bare Co(0001), surface Co atom (bonded to 9 Co, and to C of the adsorbate; 0.1 Å above the adsorbate-free surface's top heavy atom; one of 2 alike) beside reacted RuCp2 (split into C10H9Ru (on Co) and H (on Co)), coverage 1.19 per nm² | PBEsol ΔSCF on r²SCAN+rVV10 geometries (remark: its lab check passed, but had no case like this; its calibration, in a metal, may not carry over; other products may be lower; about the mean of a spin-split line) | binding energy Eb of the cobalt 2p3/2 level with respect to the Fermi energy after calibration to one experimental line 778.14 eV